Simulation summary

When YScCS (R3m) is calculated with PBEsol, the electronic DOS in a window of about ±0.4 eV centered on the Fermi energy is 0.134 states/eV per atom.

When a (001)-oriented Cu3Ti-type SnCu<sub>3</sub> surface (9.6 Å slab) is calculated with PET-OMAD-S (machine-learned potential), the specific surface energy is 0.86 J/m2.

When the (10-10) surface of RuB (P63/mmc) (9.8 Å film) is calculated with vdW-DF-C09 (remark: doubtful: it includes the strain energy of another functional's geometry), the specific surface energy is 2.74 J/m2.

We ran r2SCAN+D3(BJ) on the point defect F<sub>S</sub> (site 3 of 6) in SnTaHfS<sub>6</sub> (P3m1, no. 156) (substitution level 1/24) and found that its electronic DOS in a window of about ±0.4 eV centered on the Fermi energy is 0.310 states/eV per atom.

We ran PBEsol on the point defect N<sub>C</sub> in dititanium carbide (I4<sub>1</sub>/amd, no. 141) (substitution level 1/8) and found that its electronic DOS in a window of about ±0.4 eV centered on the Fermi energy is 0.534 states/eV per atom.

When a neutral K vacancy in KC2N2I (C2/m) (24-atom cell) is calculated with LDA (remark: doubtful: the moment doesn't fit the electron count, so bands are partly filled on this k-mesh), the total magnetic moment per cell is 0.787 Bohr magnetons and the maximum site-projected spin moment is 0.208 Bohr magnetons.

When Tl<sub>2</sub>BeSiTe<sub>4</sub> (I-42m, no. 121) is calculated with PBEsol, the isotropic shear modulus μ (Hill approximation) is 16.37 GPa, the VRH Young's modulus is 41.61 GPa, the second-order elastic constant C<sub>11</sub> is 43.92 GPa, the second-order elastic constant C<sub>12</sub> is 20.56 GPa and the second-order elastic constant C<sub>13</sub> is 18.39 GPa.

When the point defect V<sub>La</sub><sup>0</sup> in In<sub>5</sub>RuLa (P4/mmm, no. 123) (28-atom supercell) is calculated with r2SCAN+SOC, the electronic DOS in a window of about ±0.4 eV centered on the Fermi energy is 0.517 states/eV per atom.

When Ta<sub>3</sub>HfSb<sub>4</sub> (R3, no. 146) is calculated with r²SCAN, the volume per atom is 20.3 Å^3/atom.

We ran r²SCAN on a neutral Se vacancy in Y8SbTe4Se3 (R-3m) (32-atom cell, from the pure elements) and found that its formation enthalpy is 4.72 eV.

When the point defect V<sub>I</sub><sup>0</sup> in cuprous mercuric iodide (P-42m, no. 111) (28-atom supercell, elemental reference states) is calculated with GAM (remark: doubtful: it includes the strain energy of another functional's geometry), the formation enthalpy is 1.04 eV.

We ran r²SCAN on the point defect Ni<sub>Au</sub> in InAu<sub>2</sub> (I4/mmm, no. 139) (substitution level 1/18) and found that its substitutional energy is 0.63 eV.